DFT results

1. rhombohedral gallium monosulfide in R3m: r2SCAN+rVV10 elastic stiffness constant C11 125 GPa, elastic stiffness constant C12 32.9 GPa, elastic stiffness constant C13 10.5 GPa, elastic stiffness constant C33 34.4 GPa, elastic stiffness constant C44 10.9 GPa, elastic stiffness constant C14 2.9 GPa
2. cubic magnesium telluride in Fm-3m: r2SCAN + spin-orbit coupling split-off energy Δso 0.89 eV, spin splitting of the valence band 0.00 meV, VB spin-splitting coefficient α 0.00 eV Å, energy separation of the spin-split conduction bands 0.00 meV, spin-splitting coefficient α for conduction electrons 0.00 eV Å
3. monoclinic PPtSc in P2_1/m: r2SCAN R(450 nm) 48 %, R(550 nm) 49 %, R(633 nm) 48 %, R(650 nm) 47 %
4. Sc3Cu2Ga2 in Immm: r2SCAN ΔHf -0.49 eV per atom
5. orthorhombic Ca2(SO3)2·H2O in Pbcn: r2SCAN + spin-orbit coupling spin splitting of the valence band 0.00 meV, VB spin-splitting coefficient α 0.00 eV Å, energy separation of the spin-split conduction bands 0.00 meV, spin-splitting coefficient α for conduction electrons 0.00 eV Å
6. La2NiTiS5 in Cmc21: r2SCAN average Bader volume per La atom 20.0 Å^3, average Bader volume per Ni atom 12.1 Å^3, average Bader volume per Ti atom 9.7 Å^3, average Bader volume per S atom 24.0 Å^3
7. tetragonal AgF6PdPt in P4_2nm: r2SCAN magnetic polarization J 0.087 T
8. orthorhombic CuGa6Rh in Cmmm: r2SCAN first-neighbor distance r(Cu–Ga) 2.49 angstrom, first-neighbor distance r(Rh–Ga) 2.50 angstrom, minimum Ga–Ga interatomic distance 2.59 angstrom
9. orthorhombic BaCeCl8Tl2 in Pmmm: r2SCAN+rVV10 shifted to the HSE06 gap n(0) 2.23, ε∞ 4.99, refractive index at 589 nm 1.90, zero-frequency electronic birefringence Δn(0) 0.162, birefringence (λ = 589 nm) 0.405, photon energy at which the direct absorption coefficient reaches 1 μm⁻¹ 1.12 eV
10. C6H8N10O10 in P-1: r2SCAN + spin-orbit coupling spin splitting of the valence band 0.00 meV, VB spin-splitting coefficient α 0.00 eV Å, energy separation of the spin-split conduction bands 0.00 meV, spin-splitting coefficient α for conduction electrons 0.00 eV Å
11. α-MnMoO4 in C2/m: r2SCAN + spin-orbit coupling magnetocrystalline anisotropy energy per unit volume 0.059 MJ/m³, magnetic anisotropy ΔE 0.032 meV per magnetic atom
12. Sc6CoSn2 in P-62m: r2SCAN magnetization M 0.32 μ_B/atom
13. LaGd3S6 in P21/m: r2SCAN Vzz(La) -3.64 ×10²¹ V/m², ηQ(La) 0.54, La quadrupolar coupling constant CQ (absolute value) 18.2 MHz, highest NQR transition frequency for La 3.77 MHz
14. monoclinic vanadium disulfate in C2/m: r2SCAN+U+rVV10 effective mass of holes in a direction inclined at 27° to [10−1] 13 m_e, effective mass of holes in a direction inclined at 10° to [101] 27 m_e, b-axis hole mass mh,b 45 m_e
15. tetragonal SnZr8 in I4/mmm: r2SCAN unscreened Drude plasma energy 3.05 eV, smallest principal Drude plasma energy ħω_p 2.91 eV, lowest plasmon frequency 16.33 eV, plasmonic quality factor −ε1/ε2 at 633 nm 0.18, solar absorptance of an opaque sample 37 %, luminous transmittance T_lum for a 10 nm thin film 22 %
16. orthorhombic AlHf4Zn3 in Pmm2: r2SCAN number of electrons in occupied 5d states per Hf atom 3.3, centre of gravity of the occupied Hf 5d states with respect to the Fermi energy -1.65 eV, number of electrons in occupied 3d states per Zn atom 9.9, centre of gravity of the occupied Zn 3d states with respect to the Fermi energy -7.30 eV, number of electrons in occupied 3p states per Al atom 2.7, centre of gravity of the occupied Al 3p states with respect to the Fermi energy -2.68 eV
17. hexagonal Au5Eu in P6/mmm: r2SCAN unscreened Drude plasma energy 5.80 eV, smallest principal Drude plasma energy ħω_p 4.59 eV, plasmonic quality factor −ε1/ε2 at 633 nm 0.45, solar absorptance of an opaque sample 33 %, luminous transmittance T_lum for a 10 nm thin film 40 %, width of the hyperbolic region 0.00 eV
18. monoclinic C7H5CaNO5 in P2_1/c: r2SCAN+rVV10 density-of-states mass md* for holes 12 m_e, NV (300 K) 1e+21 cm⁻³, energy offset between the first and second valence bands 0.00 eV
19. Rb3LaAc2O6 in C2/m: r2SCAN ΔHf -2.77 eV per atom
20. cubic AgIn2 in Fm-3m: r2SCAN real part of the relative permittivity at 633 nm -36, ε″(633 nm) 23
21. Ra4PbTe5 in I4/mmm: r2SCAN+rVV10 mean Bader charge on radium atoms 1.43 e, mean Bader charge on lead atoms 0.84 e, mean Bader charge on tellurium atoms -1.32 e
22. monoclinic Ag2CoLa4 in C2/m: r2SCAN magnetization M 0.14 μ_B/atom
23. monoclinic Ba8O2Pt in C2/m: r2SCAN+rVV10 DOS at the Fermi level 0.61 per eV per atom
24. orthorhombic BaCuScSe2Te in Cmcm: r2SCAN+rVV10 shifted to the HSE06 gap computed optical absorption onset relative to Eg 0.97 eV, photon energy at which the direct absorption coefficient reaches 10 μm⁻¹ 2.42 eV, coefficient of direct absorption for 589 nm light 2.0 per μm, η_max of an ideal 0.5 μm thick solar cell (direct transitions only) 17.2 %